| Formula | Symmetry | Case | Theory | Remark | E_form [eV] |
|---|---|---|---|---|---|
| Sc4RuZn | P4/mmm | neutral Ru-on-Sc antisite (4-fold site), 24-atom cell, from the pure elements | SevenNet-l3i5 (machine-learned potential) | - | 0.3 |
| Co3Fe2Pt | P-3m1 | neutral missing cobalt atom (11-fold site), 36-atom simulation cell, with respect to the elemental phases | DFT-PBEsol | - | 1.0 |
| Al4Ir3 | R-3m | neutral aluminum-on-iridium antisite (11-fold site), in the aluminum-rich limit, using a cell of 28 atoms | DFT-HSE06 | doubtful: it includes the strain energy of another functional's geometry | -1.6 |
| Au3Ba2BiSn4 | P-4m2 | neutral missing barium atom, 30-atom simulation cell, with respect to the elemental phases | DFT-PBEsol | - | 2.1 |
| GaKSb4 | Pnma | neutral missing antimony atom (site 3 of 4), 48-atom simulation cell, with respect to the elemental phases | DFT-HSE06 | doubtful: it includes the strain energy of another functional's geometry | 1.8 |
| FeNi2 | P-62m | neutral missing iron atom (site 2 of 2), in the iron-rich limit, using a cell of 27 atoms | MACE-MPA-0 (machine-learned potential) | - | 1.1 |
| Cd3ZnS3Se | Amm2 | neutral S vacancy (next to 3 Cd and 1 Zn), 32-atom cell, from the pure elements | DFT-PBEsol | - | 2.2 |
| As3GaIn5P3 | Cm | neutral missing indium atom (site 4 of 5), 36-atom simulation cell, with respect to the elemental phases | PET-OMAD-S (machine-learned potential) | - | 3.8 |
| Ti6Rh7Al16 | Fm-3m | neutral Al vacancy (9-fold site), 29-atom cell, from the pure elements | DFT-r2SCAN | - | 2.8 |
| CdPbSe4Sn2 | Pm | neutral native tin interstitial, 32-atom simulation cell, with respect to the elemental phases | DFT-HSE06 | doubtful: it includes the strain energy of another functional's geometry | 1.3 |
| YScN2 | C2 | neutral Sc vacancy (site 3 of 3), 36-atom cell, from the pure elements | r2SCAN+D3(BJ)-ATM | - | 9.5 |
| Al3GaIn3N7 | Cm | neutral gallium-on-aluminum antisite (site 3 of 3), 42-atom simulation cell, with respect to the elemental phases | r2SCAN+rVV10 | doubtful: it includes the strain energy of another functional's geometry | 1.9 |
| Al2Ga5P7 | R3m | neutral interstitial lithium atom, 42-atom simulation cell, with respect to the elemental phases | DFT-r2SCAN | - | 0.8 |
| Au14InPd | Amm2 | neutral missing gold atom (site 4 of 7), 32-atom simulation cell, with respect to the elemental phases | DFT-r2SCAN | - | 0.3 |
| MgTa2S4 | Imm2 | neutral S vacancy (4-fold site), 35-atom cell, from the pure elements | r2SCAN+D3(BJ) | - | 4.0 |
| Ge3Y5 | Fmmm | neutral missing germanium atom (9-fold site), in the yttrium-rich limit, using a cell of 32 atoms | DFT-PBEsol | - | 0.9 |